Simulation summary

crystal & system & theory & remark & Bader atomic charge q(Ge) in the electronic ground state [e] & Bader charge of Ge with the core hole (hole charge included) [e] \\
\hline
Ge(100)-(2×1):H with H–Ge–Ge–H dimers & surface Ge atom (bonded to 3 Ge, and to F of the adsorbate; 0.1 Å below the adsorbate-free surface's top heavy atom) beside reacted F2 (split into HF (with H from the slab, with no bond to the surface) and F (on Ge)), coverage 0.78 × 10¹⁴ cm⁻² & r²SCAN on r²SCAN+rVV10 geometries & other products may be lower & 0.57 & 0.36 \\